Calculated properties

Compound	System	Theory	Remark	Segregation energy relative to a substitutional site in bulk Ru (negative = favorable segregation) [eV]
Cl impurity in the Σ7 (0001) twist GB of hcp Ru	on a Ru site at a distance of 0.7 Å from the grain boundary plane, 1 solute atom per 1.33 nm² of boundary	DFT (r2SCAN)	this method missed its lab check	-0.46